Computed values

| Crystal | Space group | System | Method | Remark | Result |
|---|---|---|---|---|---|
| AlBiO3 | C2/m | +2% biaxial strain in the (001) plane | PBE0 | - | computed lowest direct band-gap energy E_dir 4.889 eV; 50th-percentile optical transition energy 8.636 eV |
| CrAlF6 | P4/mmm | moments aligned ↑↑↓ | DFT-PBEsol | - | max. atomic spin moment ms 2.282 μ_B; ΔE relative to the FM-initialised state -39.71 meV per Cr atom |
| Rb2MnFeC6N6 | Fm-3m | - | DFT-HSE06 | - | computed band gap 4.82 eV |
| Ti2Nb3Co5 | P4/mmm | at the lattice parameters of Ti2Nb3Ru5 | rVV10 | - | N(E) within ~0.2 eV of EF 0.957 states/eV per atom; spin polarization ratio near the Fermi energy 40.73 %; max. atomic spin moment ms 1.483 μ_B |
| Zr2AlO5 | Cmcm | - | DFT-HSE06 | - | N(E) within ~0.4 eV of EF 0.161 states/eV per atom |
| Sr3NbN3 | Cmcm | - | PET-OMat-S (machine-learned potential) | - | heat of formation -0.90 eV per atom |
| Y3FeIn5 | P-62m | - | DFT (LDA) | not the ground state | N(E) within ~0.2 eV of EF 0.908 states/eV per atom; spin polarization ratio near the Fermi energy -61.19 %; max. atomic spin moment ms 1.489 μ_B |
| VNb2TaSi4 | Pmmm | at p = 12 GPa | DFT-r2SCAN | - | N(E) within ~0.2 eV of EF 0.518 states/eV per atom |
| Re5Ga | Cmmm | - | TM | - | N(E) within ~0.2 eV of EF 0.944 states/eV per atom |
| CaLaAlSn | Amm2 | at the lattice parameters of CaLaGaSn | DFT-r2SCAN | - | bulk modulus B0 55 GPa |
| pyrite-type GeN2 | Pa-3 | +1% biaxial strain in the (001) plane, other dimensions held | DFT-r2SCAN | - | average electron effective mass 0.51 m₀ |
| YCo | P63/mmc | - | PBEsol+DMFT | - | largest screened d-shell local moment in the paramagnetic phase 0.464 μ_B; maximum equal-time d-shell moment 1.472 μ_B; quasi-particle mass in units of the bare band mass 1.825 |
| RbIn3I4 | Cmmm | - | DFT-PBEsol | - | lowest zone-centre optic mode frequency (negative when imaginary) 12.05 cm-1 |
| VRhPd6 | P4/mmm | - | PBEsol+DMFT | - | largest screened d-shell local moment in the paramagnetic phase 0.769 μ_B; maximum equal-time d-shell moment 2.057 μ_B; quasi-particle mass in units of the bare band mass 1.433 |
| Cr2B (dichromium boride) | Fddd | +3.6% biaxial strain parallel to (001) | DFT-PBEsol | - | N(E) within ~0.4 eV of EF 0.859 states/eV per atom; strain energy per atom 45.07 meV atom⁻¹; avg. in-plane stress (+ = tension) 20.54 GPa |
| ordered Hf2.5Zr0.5C | C2 | - | optB88-vdW | - | computed band gap 0.00 eV |
| Sb2SSe2 | Cc | - | DFT-PBEsol | - | average electron effective mass 0.34 m₀ |
| BaSrAu3Ge4As | Pmm2 | - | SevenNet-0 (machine-learned potential) | - | atomic volume 23.4 Å^3/atom |
| CuBiTe | C2/c | - | DFT-PBEsol | - | heat of formation -0.01 eV per atom |
| α-N | Pa-3 | at 1 GPa | r²SCAN+D3(BJ) | doubtful: the pseudopotential, basis or grid may have caused an error | directionally averaged hole effective mass (harmonic mean) 6.749 m₀ |
| Na3Mg4Y | P4/mmm | - | WC | - | N(E) within ~0.2 eV of EF 0.689 states/eV per atom |
| Cs2MnI6 | Fm-3m | - | MS1 | - | atomic volume 44.9 Å^3/atom |
| GdFe6Ge6 | Cmcm | - | PBE+U | - | total magnetic moment per atom 0.34 μ_B/atom |
| BaPdLiGa | R3m | - | DFT-PBEsol | - | lowest zone-centre optic mode frequency (negative when imaginary) 45.30 cm-1 |
| ordered Sn0.1Ge0.1Si0.8 | Imm2 | ε = +2% along [001], all other strain components zero | DFT-PBEsol | - | strain energy per atom 3.608 meV atom⁻¹; applied uniaxial stress (σ > 0 for tension) 2.715 GPa |
| ordered LuSc3Sb0.5As3.5 | Imm2 | ε = +2% along [010], all other strain components zero | DFT-r2SCAN | - | computed band gap 0.00 eV |
| IrPt4Al5 | P4/mmm | - | DFT (LDA) | - | atomic volume 13.9 Å^3/atom |
| TiRuO4 | C2/m | - | SevenNet-0 (machine-learned potential) | - | GH 36.12 GPa; Hill-averaged Young's modulus 100.6 GPa; polycrystalline Poisson's ratio ν (Hill average) 0.393; polycrystalline longitudinal sound velocity 6.612 km/s; polycrystalline transverse sound velocity 2.777 km/s; Debye temperature ΘD from the average sound velocity 402.0 K |
| MgIn2Se4 (magnesium indium selenide) | I-4 | - | PBEsol0 | - | atomic volume 27.7 Å^3/atom |
| chalcopyrite zinc silicon phosphide | I-42d | -0.8% biaxial strain parallel to (001) | DFT-HSE06 | - | strain perpendicular to the (001) plane 0.742 % |
| CsRbNaAs | P63mc | at p = 1 GPa | r²SCAN+D3(BJ)-ATM | - | atomic volume 35.1 Å^3/atom |
| SrAu2O2 | I41/amd | - | DFT-PBEsol | - | computed lowest direct band-gap energy E_dir 1.204 eV |